Q: What does rigid-ion Morse (force field) give for SnGeSi6O16 in C2?
A: The S-wave velocity of the polycrystalline material is 3.035 km/s and the ΘD (elastic) is 392.1 K.

Q: What does DFT-PBE give for ordered Al0.5In0.5Sb0.75As0.25 in Cmm2, No. 35?
A: The S-wave velocity of the polycrystalline material is 2.299 km/s and the ΘD (elastic) is 240.6 K.

Task: estimate the SevenNet-0 (machine-learned potential) result for Co3Au in Pm-3m, No. 221.
Answer: S-wave velocity of the polycrystalline material 2.237 km/s and ΘD (elastic) 321.0 K

Task: estimate the DFT-PBE result for ordered Sc0.5In0.25Al0.25N in C2/m, No. 12.
Answer: S-wave velocity of the polycrystalline material 4.683 km/s and ΘD (elastic) 692.1 K

Q: What does DFT-PBEsol give for Ca4SeO3 in Pm-3m?
A: The S-wave velocity of the polycrystalline material is 4.071 km/s and the ΘD (elastic) is 519.8 K.

Task: estimate the Stillinger-Weber (force field) result for ordered Zn0.75Cd0.25S0.75Se0.25 in Amm2, No. 38.
Answer: S-wave velocity of the polycrystalline material 2.813 km/s and ΘD (elastic) 335.0 K

Q: What does rigid-ion Morse (force field) give for Li4Si3GeO10 in P1?
A: The S-wave velocity of the polycrystalline material is 3.854 km/s and the ΘD (elastic) is 558.8 K.

Task: estimate the MACE-MPA-0 (machine-learned potential) result for Mg2SnSiO6 in R3.
Answer: S-wave velocity of the polycrystalline material 4.256 km/s and ΘD (elastic) 647.0 K

Q: What does GFN1-xTB (tight binding) give for ordered Sn0.125Ge0.875 in P-43m, No. 215?
A: The S-wave velocity of the polycrystalline material is 2.407 km/s and the ΘD (elastic) is 273.5 K.

Q: What does PET-MAD-S 1.6 (machine-learned potential) give for ordered Cs0.25Rb0.75F in Pm-3m, No. 221?
A: The S-wave velocity of the polycrystalline material is 1.787 km/s and the ΘD (elastic) is 206.8 K.

Q: What does rigid-ion Morse (force field) give for TiGe2O6 in C2, No. 5?
A: The S-wave velocity of the polycrystalline material is 2.518 km/s and the ΘD (elastic) is 306.4 K.

Task: estimate the PET-OMat-S (machine-learned potential) result for Cu3PtAl12 in Im-3m, No. 229.
Answer: S-wave velocity of the polycrystalline material 2.040 km/s and ΘD (elastic) 279.0 K